DFT results

LAK with a full core hole on r2SCAN geometries predicts that an O atom (neighbours Zn at 1.94 Å (which has 4 O), Zn at 1.94 Å (4 O), Zn at 1.98 Å (4 O), Zn at 2.05 Å (4 O)) in amorphous InGaZnO4 of low density (4.75 g/cm³) (defect-free, quenched sample 4, 1 eV broadening, energy scale calibrated to ZnO's measured peak) (remark: such values missed their lab check; a learned potential made the glass) has a photon energy at which the O K-edge absorption cross section first reaches 0.25 Mb of 531.77 eV, an intensity-weighted mean energy of the O K-edge absorption (528–548 eV) of 538.77 eV, an O K-edge NEXAFS peak position (1st of 3) of 534.1 eV, an O K-edge NEXAFS peak energy (2nd peak out of 3) of 536.2 eV and an O K-edge absorption peak energy (3rd of 3 peaks) of 545.1 eV.

r2SCAN with a full core hole gives the mean spectrum of 8 random O atoms in amorphous multicomponent oxide with In, Ga and Zn cations in a mole ratio of 2:1:3 (defect-free, quenched sample 3, 1 eV broadening, energy scale calibrated to ZnO's measured peak) (remark: such values missed their lab check; a learned potential made the glass) a photon energy at which the O K-edge absorption cross section first reaches 0.25 Mb of 532.20 eV, an intensity-weighted mean energy of the O K-edge absorption (528–548 eV) of 538.59 eV, an O K-edge NEXAFS peak position (1st of 2) of 534.1 eV and an O K-edge NEXAFS peak energy (2nd peak out of 2) of 537.6 eV.

LAK with a full core hole on r2SCAN geometries gives an O atom (neighbours Zn at 1.98 Å (which has 4 O), Zn at 2.03 Å (4 O), In at 2.20 Å (5 O), In at 2.24 Å (6 O)) in amorphous In-Zn mixed oxide with a molar In-to-Zn ratio of 1:2 (defect-free, quenched sample 6, 1 eV broadening, energy scale calibrated to ZnO's measured peak) (remark: such values missed their lab check; a learned potential made the glass) a photon energy at which the O K-edge absorption cross section first reaches 0.25 Mb of 531.72 eV, an intensity-weighted mean energy of the O K-edge absorption (528–548 eV) of 538.17 eV, an O K-edge NEXAFS peak position (1st of 2) of 533.6 eV and an O K-edge NEXAFS peak energy (2nd peak out of 2) of 546.5 eV.

r2SCAN with half a core hole gives an O atom (neighbours Ga at 1.90 Å (which has 3 O), In at 2.10 Å (6 O), In at 2.17 Å (6 O); 2.13 Å from the defect) at an O vacancy (charge 0; the missing O was bonded to 1 In and 2 Ga; nearest metals Ga at 1.5 Å, Ga at 1.7 Å, In at 2.3 Å, In at 3.5 Å and In at 3.6 Å) in amorphous In-Ga mixed oxide with a molar In-to-Ga ratio of 1:1 (1 eV broadening, energy scale calibrated to ZnO's measured peak) (remark: such values missed their lab check; a learned potential made the glass) a photon energy at which the O K-edge absorption cross section first reaches 0.25 Mb of 530.90 eV, an intensity-weighted mean energy of the O K-edge absorption (528–548 eV) of 538.56 eV, an O K-edge NEXAFS peak position (1st of 4) of 533.0 eV, an O K-edge NEXAFS peak energy (2nd peak out of 4) of 537.1 eV, an O K-edge absorption peak energy (3rd of 4 peaks) of 539.8 eV and an energy position of peak 4 of 4 in the O K-edge X-ray absorption near-edge structure of 544.8 eV.

LAK with a full core hole on r2SCAN geometries predicts that an O atom (of a hydroxyl; neighbours In at 2.19 Å (which has 6 O), In at 2.23 Å (5 O), In at 2.23 Å (5 O); H at 0.986 Å; 0.99 Å from the defect) at interstitial H (charge +1; as a hydroxyl; nearest metals Zn at 2.3 Å, In at 2.6 Å, In at 2.7 Å, In at 2.7 Å and In at 2.8 Å) in amorphous In-Zn mixed oxide with a molar In-to-Zn ratio of 2:1 (1 eV broadening, energy scale calibrated to ZnO's measured peak) (remark: such values missed their lab check; a learned potential made the glass; the structure isn't a minimum in HSE06) has a photon energy at which the O K-edge absorption cross section first reaches 0.25 Mb of 533.51 eV, an intensity-weighted mean energy of the O K-edge absorption (528–548 eV) of 539.69 eV, an O K-edge NEXAFS peak position (1st of 4) of 535.1 eV, an O K-edge NEXAFS peak energy (2nd peak out of 4) of 537.2 eV, an O K-edge absorption peak energy (3rd of 4 peaks) of 539.4 eV and an energy position of peak 4 of 4 in the O K-edge X-ray absorption near-edge structure of 547.2 eV.

r2SCAN with half a core hole gives an O atom (neighbours Ga at 1.84 Å (which has 4 O), Ga at 1.88 Å (5 O), Ga at 1.94 Å (4 O)) in amorphous Ga-Zn mixed oxide with a molar Ga-to-Zn ratio of 5:1 (defect-free, quenched sample 1, 1 eV broadening, energy scale calibrated to ZnO's measured peak) (remark: such values missed their lab check; a learned potential made the glass) a photon energy at which the O K-edge absorption cross section first reaches 0.25 Mb of 533.19 eV, an intensity-weighted mean energy of the O K-edge absorption (528–548 eV) of 539.43 eV, an O K-edge NEXAFS peak position (1st of 3) of 534.6 eV, an O K-edge NEXAFS peak energy (2nd peak out of 3) of 536.2 eV and an O K-edge absorption peak energy (3rd of 3 peaks) of 539.3 eV.

r2SCAN with half a core hole predicts that an O atom (neighbours Ga at 1.89 Å (which has 4 O), Ga at 1.90 Å (5 O), In at 2.33 Å (6 O), In at 2.48 Å (6 O)) in amorphous multicomponent oxide with In, Ga and Zn cations in a mole ratio of 2:1:2 (defect-free, quenched sample 7, 1 eV broadening, energy scale calibrated to ZnO's measured peak) (remark: such values missed their lab check; a learned potential made the glass) has a photon energy at which the O K-edge absorption cross section first reaches 0.25 Mb of 532.40 eV, an intensity-weighted mean energy of the O K-edge absorption (528–548 eV) of 538.61 eV, an O K-edge NEXAFS peak position (1st of 2) of 534.8 eV and an O K-edge NEXAFS peak energy (2nd peak out of 2) of 538.1 eV.

r2SCAN with half a core hole predicts that an O atom (neighbours Ga at 1.85 Å (which has 4 O), In at 2.09 Å (5 O), In at 2.14 Å (4 O); 2.57 Å from the defect) at an O vacancy (charge +2; the missing O was bonded to 3 In; nearest metals In at 2.2 Å, In at 2.4 Å, In at 2.7 Å, Ga at 2.8 Å and Zn at 3.3 Å) in amorphous multicomponent oxide with In, Ga and Zn cations in a mole ratio of 2:3:1 (1 eV broadening, energy scale calibrated to ZnO's measured peak) (remark: such values missed their lab check; a learned potential made the glass) has a photon energy at which the O K-edge absorption cross section first reaches 0.25 Mb of 531.80 eV, an intensity-weighted mean energy of the O K-edge absorption (528–548 eV) of 538.56 eV, an O K-edge NEXAFS peak position (1st of 3) of 534.8 eV, an O K-edge NEXAFS peak energy (2nd peak out of 3) of 537.3 eV and an O K-edge absorption peak energy (3rd of 3 peaks) of 540.3 eV.

r2SCAN with half a core hole predicts that an O atom (neighbours Ga at 1.80 Å (which has 4 O), In at 2.02 Å (6 O), In at 2.22 Å (7 O)) in amorphous In-Ga mixed oxide with a molar In-to-Ga ratio of 1:2 (defect-free, quenched sample 7, 1 eV broadening, energy scale calibrated to ZnO's measured peak) (remark: such values missed their lab check; a learned potential made the glass) has a photon energy at which the O K-edge absorption cross section first reaches 0.25 Mb of 531.79 eV, an intensity-weighted mean energy of the O K-edge absorption (528–548 eV) of 539.03 eV, an O K-edge NEXAFS peak position (1st of 4) of 533.3 eV, an O K-edge NEXAFS peak energy (2nd peak out of 4) of 535.3 eV, an O K-edge absorption peak energy (3rd of 4 peaks) of 541.0 eV and an energy position of peak 4 of 4 in the O K-edge X-ray absorption near-edge structure of 546.9 eV.

r2SCAN with a full core hole predicts that an O atom (neighbours In at 2.10 Å (which has 4 O), In at 2.17 Å (5 O), In at 2.24 Å (6 O), In at 2.41 Å (5 O); 2.57 Å from the defect) at an O vacancy (charge +2; the missing O was bonded to 3 In; nearest metals In at 2.2 Å, In at 2.4 Å, In at 2.6 Å, In at 3.0 Å and In at 3.4 Å) in a-In₂O₃ (1 eV broadening, energy scale calibrated to ZnO's measured peak) (remark: such values missed their lab check; a learned potential made the glass) has a photon energy at which the O K-edge absorption cross section first reaches 0.25 Mb of 531.48 eV, an intensity-weighted mean energy of the O K-edge absorption (528–548 eV) of 537.79 eV and an E_peak of the O K-edge absorption (single peak) of 533.4 eV.

LAK with a full core hole on r2SCAN geometries gives an O atom (neighbours Ga at 1.84 Å (which has 4 O), Ga at 1.86 Å (4 O), Zn at 1.98 Å (4 O)) in amorphous Ga-Zn mixed oxide with a molar Ga-to-Zn ratio of 1:1 (defect-free, quenched sample 7, 1 eV broadening, energy scale calibrated to ZnO's measured peak) (remark: such values missed their lab check; a learned potential made the glass) a photon energy at which the O K-edge absorption cross section first reaches 0.25 Mb of 532.81 eV, an intensity-weighted mean energy of the O K-edge absorption (528–548 eV) of 538.66 eV, an O K-edge NEXAFS peak position (1st of 2) of 534.5 eV and an O K-edge NEXAFS peak energy (2nd peak out of 2) of 536.7 eV.

r2SCAN with a full core hole predicts that an O atom (neighbours Ga at 1.82 Å (which has 5 O), Ga at 1.82 Å (4 O), Ga at 1.93 Å (5 O)) in amorphous Ga2O3 (defect-free, quenched sample 7, 1 eV broadening, energy scale calibrated to ZnO's measured peak) (remark: such values missed their lab check; a learned potential made the glass) has a photon energy at which the O K-edge absorption cross section first reaches 0.25 Mb of 533.19 eV, an intensity-weighted mean energy of the O K-edge absorption (528–548 eV) of 539.21 eV, an O K-edge NEXAFS peak position (1st of 3) of 534.6 eV, an O K-edge NEXAFS peak energy (2nd peak out of 3) of 538.2 eV and an O K-edge absorption peak energy (3rd of 3 peaks) of 543.8 eV.